According to r2SCAN on HSE06 geometries, the hydrogen-platinum pair (Hᵢ–Pt(Si)) in diamond cubic Si in Fd-3m, cubic (charge 0, spin 1/2, about Cs symmetry, nucleus: Si with 3 Si at 2.35 to 2.37 Å and 1 Pt at 2.38 Å, 2.38 Å from the atom with the most spin) has a N↑ − N↓ in the atom's Voronoi cell of 0.013 electrons.